{"compound": "CuInP2S6-structured CuInP2S6 in the monolayer limit", "system": "under +4% biaxial strain, relaxed from a polar initial structure, polarization up", "method": "DFT (PBEsol)", "remark": "the same calculation in r2SCAN+rVV10 missed its lab check", "height of the mobile cation above the layer's middle [Å]": 1.358}